When NbVAl2 [I4/mmm] is calculated with DFT (r2SCAN), the Fermi-level density of states is 0.45 per eV per atom.
We ran DFT (r2SCAN) on Ta4BP [P4/mcc] and found that its elastic modulus c11 is 462 GPa, its elastic modulus c12 is 137 GPa, its elastic modulus c13 is 169 GPa, its elastic modulus c33 is 366 GPa, its elastic modulus c44 is 139 GPa and its elastic modulus c66 is 166 GPa.
When LiY5S8 [I-4] is calculated with hybrid DFT (HSE06), the calculated band-gap energy is 2.9 eV.
We ran DFT (r2SCAN) on C28H16Cu2FeN12 [P-1] and found that its r²SCAN bandgap excluding SOC is 1.48 eV.
When RbNbBr6 [F-43m] is calculated with r²SCAN+rVV10 shifted to the HSE06 gap, the long-wavelength index of refraction is 2.15, the electronic part of the relative permittivity (εel) is 4.64, the index of refraction at 589 nm is 2.50, the energy at which direct absorption first reaches 1 per micrometre is 2.33 eV, the calculated excess of the optical onset over the energy gap is 0.13 eV and the energy at which direct absorption first reaches 10 per micrometre is 2.69 eV.
We ran DFT (r2SCAN) on Ti5Si2As2 [Cmce] and found that its partial DOS of Ti 3d states at EF per eV and Ti atom is 0.53, its partial DOS of Si 3p states at EF per eV and Si atom is 0.046, its partial DOS of As 4s states at EF per eV and As atom is 0.002 and its partial DOS of As 4p states at EF per eV and As atom is 0.046.
When Sc2Ta3C4 [C2/m] is calculated with DFT (r2SCAN), the interband part of Im ε(ω) at a photon energy of 0.5 eV is 34, the interband part of Im ε(ω) at a photon energy of 0.75 eV is 26, the interband part of Im ε(ω) at a photon energy of 1 eV is 29, the interband part of Im ε(ω) at a photon energy of 1.25 eV is 26, the interband part of Im ε(ω) at a photon energy of 1.5 eV is 20 and the interband part of Im ε(ω) at a photon energy of 2 eV is 14.
We ran r²SCAN+rVV10 on Lu2ZnSe4 [Fd-3m] and found that its density-of-states mass of conduction electrons is 0.19 mₑ, its effective density of states in the conduction band at 300 K is 2.1e+18 cm^-3, its ΔE to next CB is 1.47 eV, its hole effective mass mp* is 0.70 mₑ, its valence band DOS mass is 1.6 mₑ and its NV (300 K) is 5e+19 cm^-3.
When Zn2GaAl8 [C2/m] is calculated with DFT (r2SCAN), the position of the reflectivity dip is 720 nm and the dip reflectance is 81 %.
When K2Np2O7 [Imma] is calculated with DFT (r2SCAN), the NN Np–O separation is 1.84 angstrom and the NN K–O separation is 2.62 angstrom.
We ran DFT (r2SCAN) on MnCu3Au4 [Pmma] and found that its magnetisation μ0M is 0.42 T and its spin polarization P at the Fermi energy is -1 %.
We ran DFT (r2SCAN) on Zr2CAs [P63/mmc] and found that its interband part of Im ε(ω) at a photon energy of 3 eV is 14 and its interband part of Im ε(ω) at a photon energy of 5 eV is 9.1.